DFT results

crystal, symmetry, method, remark, result, observed
LaCuS2, P21/c, HSE06, -, computed VBM–CBM gap 2.19 eV, -
MgPtSi, Pnma, r2SCAN, -, E_form -0.77 eV per atom, -
MoAlB MAB phase(010), -, r²SCAN+rVV10, -, workfunction 3.25 eV, -
"B-doped diamond (C) with a dopant concentration of 10^19.4 cm⁻³, annealed at 575 °C after growth at 1700 °C and a hydrogen pressure of 10^−3 bar", -, VASP (PBEsol with hybrid band edges), "hydrogen from H2 or its compound with the anion, whichever gives it the lower chemical potential", log₁₀ of the free-hole density nh in cm⁻³ 17.17; log₁₀(solubility/cm⁻³) 19.76; chemical potential excess over saturation -0.245 eV, -
chalcopyrite zinc silicon arsenide, -, HSE06, -, computed smallest direct gap 1.78 eV; mass per unit volume 4.66 g cm⁻³; E_compound − E_competing phases -101 meV per atom, "smallest direct gap 2.12 eV (chalcopyrite, 300 K, A transition, pseudodirect material), density 4.7 g/cm³ (chalcopyrite)"
Pt3In4, C2/m, r2SCAN, -, E_form -0.52 eV per atom, -
Rb2Li2SiO4, P-1, r2SCAN, -, computed smallest direct gap 3.47 eV, -
carbon in GaN, -, VASP (HSE06 on PBE+U geometries), -, "level position in the gap, Et − E_VBM 0.9577 eV; hole capture barrier 0.203 eV; log10(cp) -6.83 cm³/s; PL energy 1.93 eV", -
Ho2NiCuSb2, P-4m2, PBEsol, -, E_form -0.79 eV per atom, -
Gd2CuAuPb2, P3m1, r2SCAN, -, mass per unit volume 11.39 g cm⁻³; E_compound − E_competing phases 47 meV per atom; E_coh per atom 4.09 eV per atom; electronic density of states at the Fermi level N(EF) 0.11 per eV per atom, -
KCu2MnO6, R-3, r²SCAN+U, -, net magnetic moment μ 0.00 μB per atom, -
"BAs with 10^19.2 beryllium dopant atoms per cubic centimetre, synthesized at 900 °C with the anion share set to 0.5", -, "HSE (25% exact exchange, 33% in cubic BN) defect energies in mass action", "in holes, at the solubility limit", common logarithm of the doping limit per cubic centimetre 19.02, -
"ZrO2: monoclinic ZrO2 with 2 C and 1 Y added, and 1 Zr removed, in charge state −1, structure 319a53", -, r2SCAN, -, energy relative to the initial configuration -4.15 eV, -
⅔ F + ⅓ H on Si(111), -, VASP (PBE), counted from the hydrogen-terminated face, surface stress change -0.217 N/m, -
Ba4GeAs4, P-43n, r²SCAN+rVV10, -, E_form -1.21 eV per atom, -
"ZnTe doped to 10^20.2 cm⁻³ with arsenic, grown at 1000 °C in 10^−1 bar of hydrogen with the anion chemical potential a fraction 0.5 of the way from the anion-poor to the anion-rich limit, and subsequently annealed at 500 °C", -, VASP (PBEsol with hybrid band edges), -, log₁₀ of the free-hole density nh in cm⁻³ 19.95; log₁₀(compensating charge density/cm⁻³) 19.57; chemical potential excess over saturation 0.416 eV, -
ThIr2B2(111), Fddd, "PET-MAD, on a structure that it relaxed and DFT didn't", -, "ΔE_ads of C* (MLFF energy, MLFF-optimised geometry) 1.98 eV", -
ZrIn3, I4/mmm, r²SCAN+rVV10, -, mass per unit volume 8.20 g cm⁻³; E_compound − E_competing phases -31 meV per atom; E_coh per atom 3.84 eV per atom; electronic density of states at the Fermi level N(EF) 0.32 per eV per atom, -
NaTlF4, P4/mmm, HSE06, -, computed smallest direct gap 4.10 eV, -
Zr2Pd2P3(0001), R-3m, RPBE, -, RPBE adsorption energy of H 0.75 eV; ΔE_OH* (RPBE) 0.90 eV; DFT-RPBE adsorption energy of atomic hydrogen minus that of OH -0.15 eV, -
Pt/Rh/Pd(111) under +1.5% strain, -, VASP (RPBE), -, εd -2.12 eV; lowest second-layer exchange energy 0.17 eV; OH adsorption energy relative to the scaling line 0.17 eV; ORR overpotential η_ORR 0.672 V, -
SrBNCl2, P3m1, G0W0 from r²SCAN, -, smallest direct energy gap from single-shot GW with r²SCAN orbitals and eigenvalues 6.87 eV; r2SCAN-based G0W0 direct–fundamental gap difference 1.08 eV, -
Nb3Os2CuSn3(130), Cc, r2SCAN, may be polar, surface energy γ 2.05 J/m2, -
Na3SmBr6, R-3, r²SCAN+rVV10, -, V/N 30.9 Å³ per atom, -